{"compound": "a-InGaZnO4 (cooling rate 270 K/ps)", "system": "Ga atom (bonded to 4 O; to 5 O without the defect; 2.38 Å from the defect) at interstitial H (charge +1; as a hydroxyl; nearest metals Zn at 2.2 Å, Ga at 2.4 Å, Zn at 2.6 Å, Zn at 2.7 Å and In at 2.7 Å)", "method": "HSE06 on r²SCAN geometries", "remark": "such values missed their lab check; a learned potential made the glass; the sign means little, as η is near 1", "quadrupole coupling C_Q of ⁷¹Ga [MHz]": 16.9}